{"compound": "W(110) (clean surface)", "system": "reaction FC6H4NH2 → C6H5FN* + H* (by N-H scission), in-plane cell area 1.13 nm², pressure of the gas 10 Pa", "method": "transition-state theory on r2SCAN+rVV10", "remark": "this method missed its lab check on sticking probabilities", "Arrhenius activation energy referenced to the adsorbed state at 250 °C [eV]": 0.74, "log10 of the pre-exponential factor for the reaction from the adsorbed state in s⁻¹ at 250 °C": 13.5, "log10 of the surface reaction rate constant relative to the adsorbed state, k in s⁻¹, T = 250 °C": 6.3, "log10 of the reverse rate constant in s⁻¹ at 250 °C": 2.4, "log10 of the probability of reaction per gas-surface collision at 250 °C": 0.0}
{"compound": "dehydrated amorphous SiO2 with 1.4 free OH groups per nm² and strained, exposed Si atoms", "system": "reaction SiH3Me → SiH2Me* + H* (opening one of the surface's Si-O bonds; SiH3Me = methylsilane), in-plane cell area 1.45 nm², pressure of the gas 10 Pa", "method": "transition-state theory on HSE06-D3(BJ)//r2SCAN+rVV10", "remark": "r2SCAN+rVV10 missed its lab check on sticking probabilities; one patch of a glass that a learned potential made; the slab has a lower form", "Arrhenius activation energy referenced to the adsorbed state at 250 °C [eV]": 0.31, "log10 of the surface reaction rate constant relative to the adsorbed state, k in s⁻¹, T = 250 °C": 7.8, "log10 of the reverse rate constant in s⁻¹ at 250 °C": -3.1, "log10(forward TOF / s⁻¹) at 250 °C, without the back reaction": 1.2}